DFT results

a-HfO2/a-Al2O3 interface with a nearby oxygen vacancy, interface 2, depth 5.1 Å into a-Al2O3, 3 aluminum neighbors by r2SCAN meta-GGA (remark: one site in one model; shallow levels aren't counted; a lower structure may be missing) => thermodynamically stable charge state with EF at the valence band maximum of amorphous HfO2 2 e, equilibrium defect charge in the n-type limit, EF = EC of amorphous HfO2 0.00 e